| compound | space group | case | functional | remark | result |
|---|---|---|---|---|---|
| LiAg2Ge | Fm-3m | r2SCAN-relaxed structure | LAK + Boltzmann transport with a constant relaxation time | the same calculation in r2SCAN missed its lab check on Hall coefficients for a constant mean free path | ordinary weak-field Hall coefficient at 295 K (negative if electron-like) 2.03 ×10⁻¹⁰ m³/C |
| LaNi2Sn2 | P4/nmm | r2SCAN-relaxed structure | HSE06 + Boltzmann transport with a constant mean free path | the same calculation in r2SCAN missed its lab check | ordinary weak-field Hall coefficient at 295 K (negative if electron-like) (field along a) 1.87 ×10⁻¹⁰ m³/C; ordinary weak-field Hall coefficient at 295 K (negative if electron-like) (field along c) -0.545 ×10⁻¹⁰ m³/C; ordinary weak-field Hall coefficient at 295 K (negative if electron-like) (averaged over directions) 1.07 ×10⁻¹⁰ m³/C |